crystal  case  method  remark  result
amorphous In-Ga-Zn oxide (In:Ga:Zn = 1:3:6)  O atom (neighbours Zn at 1.88 Å (which has 4 O), Zn at 2.00 Å (5 O), Zn at 2.05 Å (4 O), In at 2.16 Å (6 O)), defect-free, quenched sample 4, rearranged to a lower form, 1 eV broadening, energy scale calibrated to ZnO's measured peak  r2SCAN with a full core hole  not checked against measurements; a learned potential made the glass  peak absorption cross section at the oxygen K edge (1st peak out of 4) 0.99 Mb; peak absorption cross section at the oxygen K edge (2nd peak out of 4) 0.92 Mb; O K-edge absorption cross section at the 3rd of 4 peaks 0.51 Mb; O K-edge absorption cross section at the 4th of 4 peaks 0.44 Mb
amorphous In-Ga-Zn-O (In:Ga:Zn = 4:1:1)  O atom (neighbours Ga at 1.92 Å (which has 4 O), Ga at 1.96 Å (5 O), Zn at 1.99 Å (4 O), In at 2.27 Å (6 O)), defect-free, melt-quenched sample 4, broadened by 1 eV, energy scale aligned to the experimental peak of ZnO  LAK with a full core hole on r2SCAN geometries  not checked against measurements; a learned potential made the glass  peak absorption cross section at the oxygen K edge (1st peak out of 2) 1.05 Mb; peak absorption cross section at the oxygen K edge (2nd peak out of 2) 1.16 Mb
amorphous InGaZnO4 with a low mass density of 4.75 g cm⁻³  O atom (of a hydroxyl; neighbours Zn at 2.21 Å (which has 4 O), In at 2.26 Å (6 O), In at 2.43 Å (6 O); H at 0.973 Å; 0.97 Å from the defect) at interstitial H (charge +1; as a hydroxyl; nearest metals Zn at 2.6 Å, In at 2.6 Å, In at 2.7 Å, Ga at 3.3 Å and Ga at 3.6 Å), 1 eV smearing, energy calibration from the experimental ZnO peak position  r2SCAN with a full core hole  not checked against measurements; a learned potential made the glass; includes a lasting rearrangement of the glass  peak absorption cross section at the oxygen K edge (1st peak out of 2) 1.72 Mb; peak absorption cross section at the oxygen K edge (2nd peak out of 2) 0.40 Mb
Ga2O3 (amorphous)  O atom (neighbours Ga at 1.76 Å (which has 4 O), Ga at 1.84 Å (4 O), Ga at 2.31 Å (5 O); 2.77 Å from the defect) at an O vacancy (charge +2; the missing O was bonded to 3 Ga; nearest metals Ga at 2.1 Å, Ga at 2.4 Å, Ga at 3.0 Å, Ga at 3.2 Å and Ga at 3.5 Å), 1 eV smearing, energy calibration from the experimental ZnO peak position  r2SCAN with a full core hole  not checked against measurements; a learned potential made the glass; the structure isn't a minimum in HSE06; includes a lasting rearrangement of the glass  peak absorption cross section at the oxygen K edge (1st peak out of 2) 1.09 Mb; peak absorption cross section at the oxygen K edge (2nd peak out of 2) 0.65 Mb
amorphous indium-zinc oxide (1:1 In:Zn)  O atom (neighbours Zn at 2.07 Å (which has 4 O), In at 2.13 Å (5 O), In at 2.14 Å (5 O), In at 2.14 Å (5 O); 2.26 Å from the defect) at an O vacancy (charge +2; the missing O was bonded to 4 In; nearest metals In at 2.3 Å, In at 2.3 Å, In at 2.3 Å, In at 2.5 Å and In at 3.3 Å), 1 eV smearing, energy calibration from the experimental ZnO peak position  LAK with a full core hole on r2SCAN geometries  not checked against measurements; a learned potential made the glass; the structure isn't a minimum in HSE06; includes a lasting rearrangement of the glass  peak absorption cross section at the oxygen K edge (1st peak out of 2) 1.02 Mb; peak absorption cross section at the oxygen K edge (2nd peak out of 2) 0.69 Mb
amorphous indium-gallium oxide (3:1 In:Ga)  O atom (neighbours In at 2.14 Å (which has 5 O), In at 2.18 Å (6 O), In at 2.29 Å (4 O), In at 2.34 Å (6 O); 2.76 Å from the defect) at an O vacancy (charge 0; the missing O was bonded to 3 In; nearest metals In at 1.7 Å, In at 2.0 Å, In at 2.1 Å, In at 3.7 Å and In at 3.7 Å), 1 eV smearing, energy calibration from the experimental ZnO peak position  LAK with a full core hole on r2SCAN geometries  not checked against measurements; a learned potential made the glass; the structure isn't a minimum in HSE06; it may ionize in a larger cell  peak absorption cross section at the oxygen K edge (1st peak out of 3) 1.09 Mb; peak absorption cross section at the oxygen K edge (2nd peak out of 3) 0.79 Mb; O K-edge absorption cross section at the 3rd of 3 peaks 0.68 Mb
amorphous In-Ga-Zn-O (In:Ga:Zn = 3:1:1)  O atom (of a hydroxyl; neighbours In at 2.27 Å (which has 6 O), In at 2.28 Å (6 O), In at 2.62 Å (6 O); H at 0.972 Å; 0.97 Å from the defect) at interstitial H (charge +1; as a hydroxyl; nearest metals In at 2.6 Å, In at 2.6 Å, In at 3.0 Å, Ga at 3.2 Å and In at 3.8 Å), 1 eV smearing, energy calibration from the experimental ZnO peak position  LAK with a full core hole on r2SCAN geometries  not checked against measurements; a learned potential made the glass  peak absorption cross section at the oxygen K edge (1st peak out of 2) 1.86 Mb; peak absorption cross section at the oxygen K edge (2nd peak out of 2) 0.81 Mb
In2O3 (amorphous)  O atom (neighbours In at 2.08 Å (which has 5 O), In at 2.20 Å (6 O), In at 2.29 Å (5 O), In at 2.33 Å (6 O)), lower-energy rearrangement of defect-free quenched sample 1, with a broadening of 1 eV, photon energies calibrated to the peak measured for ZnO  LAK with a full core hole on r2SCAN geometries  not checked against measurements; a learned potential made the glass  peak absorption cross section at the oxygen K edge (1st peak out of 3) 1.24 Mb; peak absorption cross section at the oxygen K edge (2nd peak out of 3) 0.70 Mb; O K-edge absorption cross section at the 3rd of 3 peaks 0.34 Mb
amorphous In-Ga oxide (In:Ga = 1:1)  O atom (neighbours Ga at 1.97 Å (which has 5 O), In at 2.10 Å (5 O), In at 2.29 Å (5 O), In at 2.33 Å (5 O)), defect-free, quenched sample 1, rearranged to a lower form, 1 eV broadening, energy scale calibrated to ZnO's measured peak  r2SCAN with half a core hole  not checked against measurements; a learned potential made the glass  peak absorption cross section at the oxygen K edge (1st peak out of 3) 0.85 Mb; peak absorption cross section at the oxygen K edge (2nd peak out of 3) 1.01 Mb; O K-edge absorption cross section at the 3rd of 3 peaks 0.96 Mb
amorphous In-Ga-Zn oxide (In:Ga:Zn = 2:2:1)  O atom (neighbours Ga at 1.88 Å (which has 4 O), Zn at 1.96 Å (4 O), In at 2.06 Å (6 O)), defect-free, quenched sample 4, 1 eV broadening, energy scale calibrated to ZnO's measured peak  LAK with a full core hole on r2SCAN geometries  not checked against measurements; a learned potential made the glass  peak absorption cross section at the oxygen K edge (1st peak out of 4) 0.94 Mb; peak absorption cross section at the oxygen K edge (2nd peak out of 4) 0.80 Mb; O K-edge absorption cross section at the 3rd of 4 peaks 0.64 Mb; O K-edge absorption cross section at the 4th of 4 peaks 0.36 Mb
amorphous In-Ga-Zn-O (In:Ga:Zn = 5:1:3)  O atom (of a hydroxyl; neighbours Zn at 2.25 Å (which has 5 O), In at 2.33 Å (6 O), In at 2.48 Å (5 O); H at 0.969 Å; 0.97 Å from the defect) at interstitial H (charge +1; as a hydroxyl; nearest metals Zn at 2.6 Å, In at 2.8 Å, Zn at 2.8 Å, In at 2.9 Å and Ga at 3.0 Å), 1 eV smearing, energy calibration from the experimental ZnO peak position  r2SCAN with a full core hole  not checked against measurements; a learned potential made the glass; includes a lasting rearrangement of the glass  peak absorption cross section at the oxygen K edge (1st peak out of 3) 1.42 Mb; peak absorption cross section at the oxygen K edge (2nd peak out of 3) 0.77 Mb; O K-edge absorption cross section at the 3rd of 3 peaks 0.44 Mb
amorphous In-Ga-Zn oxide (In:Ga:Zn = 5:1:6)  O atom (neighbours Zn at 2.00 Å (which has 4 O), In at 2.04 Å (4 O), Zn at 2.05 Å (4 O)), defect-free, quenched sample 4, 1 eV broadening, energy scale calibrated to ZnO's measured peak  r2SCAN with half a core hole  not checked against measurements; a learned potential made the glass  peak absorption cross section at the oxygen K edge (1st peak out of 3) 1.05 Mb; peak absorption cross section at the oxygen K edge (2nd peak out of 3) 0.94 Mb; O K-edge absorption cross section at the 3rd of 3 peaks 0.51 Mb
amorphous In-Ga-Zn-O (In:Ga:Zn = 1:1:4)  O atom (neighbours Ga at 1.87 Å (which has 5 O), Zn at 2.00 Å (4 O), Zn at 2.04 Å (5 O), In at 2.32 Å (6 O)), defect-free, melt-quenched sample 1, broadened by 1 eV, energy scale aligned to the experimental peak of ZnO  LAK with a full core hole on r2SCAN geometries  not checked against measurements; a learned potential made the glass  peak absorption cross section at the oxygen K edge (1st peak out of 4) 0.74 Mb; peak absorption cross section at the oxygen K edge (2nd peak out of 4) 0.95 Mb; O K-edge absorption cross section at the 3rd of 4 peaks 0.75 Mb; O K-edge absorption cross section at the 4th of 4 peaks 0.47 Mb
amorphous In-Ga-Zn oxide (In:Ga:Zn = 10:1:1)  O atom (of a hydroxyl; neighbours In at 2.13 Å (which has 6 O), In at 2.25 Å (6 O), In at 2.34 Å (6 O); H at 1.008 Å; 1.01 Å from the defect) at interstitial H (charge +1; as a hydroxyl; nearest metals Zn at 2.2 Å, In at 2.6 Å, In at 2.7 Å, In at 2.8 Å and In at 2.9 Å), 1 eV broadening, energy scale calibrated to ZnO's measured peak  r2SCAN with a full core hole  not checked against measurements; a learned potential made the glass  peak absorption cross section at the oxygen K edge (1st peak out of 2) 0.87 Mb; peak absorption cross section at the oxygen K edge (2nd peak out of 2) 1.19 Mb
amorphous In-Ga-Zn-O (In:Ga:Zn = 3:1:2)  O atom (neighbours Zn at 1.99 Å (which has 4 O), In at 2.14 Å (5 O), In at 2.30 Å (5 O), In at 2.39 Å (4 O); 2.97 Å from the defect) at an O vacancy (charge 0; the missing O was bonded to 3 In and 1 Zn; nearest metals Zn at 1.5 Å, In at 2.0 Å, In at 2.4 Å, In at 2.7 Å and In at 3.4 Å), 1 eV smearing, energy calibration from the experimental ZnO peak position  r2SCAN with half a core hole  not checked against measurements; a learned potential made the glass; includes a lasting rearrangement of the glass  peak absorption cross section at the oxygen K edge (1st peak out of 2) 0.82 Mb; peak absorption cross section at the oxygen K edge (2nd peak out of 2) 1.04 Mb
amorphous In-Ga-Zn-O (In:Ga:Zn = 4:2:3)  O atom (of a hydroxyl; neighbours In at 2.22 Å (which has 6 O), In at 2.29 Å (6 O), In at 2.36 Å (7 O); H at 0.971 Å; 0.97 Å from the defect) at interstitial H (charge +1; as a hydroxyl; nearest metals In at 2.7 Å, Ga at 2.7 Å, In at 2.8 Å, In at 2.8 Å and Ga at 3.2 Å), 1 eV smearing, energy calibration from the experimental ZnO peak position  r2SCAN with a full core hole  not checked against measurements; a learned potential made the glass  peak absorption cross section at the oxygen K edge (1st peak out of 2) 1.85 Mb; peak absorption cross section at the oxygen K edge (2nd peak out of 2) 0.86 Mb
amorphous indium-zinc oxide (1:3 In:Zn)  O atom (neighbours Zn at 1.87 Å (which has 4 O), Zn at 1.96 Å (4 O), In at 2.03 Å (5 O)), defect-free, melt-quenched sample 3, broadened by 1 eV, energy scale aligned to the experimental peak of ZnO  r2SCAN with half a core hole  not checked against measurements; a learned potential made the glass  peak absorption cross section at the oxygen K edge (1st peak out of 4) 0.77 Mb; peak absorption cross section at the oxygen K edge (2nd peak out of 4) 0.87 Mb; O K-edge absorption cross section at the 3rd of 4 peaks 0.66 Mb; O K-edge absorption cross section at the 4th of 4 peaks 0.58 Mb